DFT results

Within r²SCAN+U, monoclinic MgFe2O4 in C2/m, monoclinic is found to have a hole effective mass at 13° from [10−1] of 2.3 m0, a hole effective mass at 30° from [101] of 3.1 m0 and a b-axis hole mass mh,b of 4.4 m0.

Within r²SCAN+rVV10, orthorhombic AlCrSe3 in Cmc2_1, orthorhombic is found to have a b-axis hole mass mh,b of 0.84 m0, a hole effective mass along the c axis of 1.9 m0 and an effective mass of holes in the a direction of 2.2 m0.

Within r²SCAN+rVV10, Cs2KAlP2 in Ibam is found to have a hole effective mass along the c axis of 0.69 m0, an effective mass of holes in the a direction of 0.87 m0 and a b-axis hole mass mh,b of 6.8 m0.

monoclinic Tl3PmTb2S6 in C2/m, monoclinic was studied in r²SCAN+rVV10, where its out-of-plane hole effective mass (⊥ ab) equals 0.21 m0, its b-axis hole mass mh,b equals 0.56 m0 and its effective mass of holes in the a direction equals 0.56 m0.